amorphous InGaZnO4 quenched at 3 K/ps, Ga atom (bonded to 4 O; 3.47 Å from the defect) at interstitial H (charge +1; as a hydroxyl; nearest metals Zn at 2.5 Å, Zn at 2.6 Å, In at 2.7 Å, Zn at 2.9 Å and Zn at 3.0 Å)
functional: r2SCAN
remark: not checked against measurements; a learned potential made the glass; without the cell's charged background, about 0.2 eV higher per unit of positive charge; with the core hole its sign may differ
initial-state gallium 1s core-electron binding energy minus its mean value in the film without defects: 0.16 eV
defect-induced initial-state shift in the Ga 1s binding energy of the same atom: 0.07 eV